Simulation summary

WMo3S8 (Pmm2) by GFN1-xTB (tight binding) (remark: doubtful: it relaxed to a cell whose proportions differ from the given one's by over 8%) -> calculated maximum gap around the Fermi energy 1.030 eV, calculated ε(lowest unoccupied) − ε(highest occupied) 1.030 eV
w-BN (P63mc) by HSE06@PBE -> calculated bandgap 6.6 eV; vs experimental value: BN (hexagonal, P63/mmc): band gap 6.0 eV